DFT results

According to r2SCAN with the coupling to phonons, Ti$_{2}$WB$_{2}$C$_{2}$ (No. 166) has a Sommerfeld constant γ from r2SCAN of 5.73 mJ/(mol K²).
According to r2SCAN with the coupling to phonons, alpha-Zr$_{5}$Si$_{4}$ has a Sommerfeld constant γ from r2SCAN of 15.44 mJ/(mol K²).
At the r2SCAN with the coupling to phonons level, Zr$_{6}$PtPb$_{2}$ (No. 189) shows a Sommerfeld constant γ from r2SCAN of 25.46 mJ/(mol K²).
According to r2SCAN with the coupling to phonons, Ho$_{8}$Th (No. 139) has a Sommerfeld constant γ from r2SCAN of 52.54 mJ/(mol K²).
According to r2SCAN with the coupling to phonons, Ba$_{3}$Ga$_{2}$Ge$_{4}$ (No. 189) has a Sommerfeld constant γ from r2SCAN of 9.70 mJ/(mol K²).
According to r2SCAN with the coupling to phonons, Ti$_{4}$GeSi$_{3}$ (No. 11) has a Sommerfeld constant γ from r2SCAN of 4.86 mJ/(mol K²).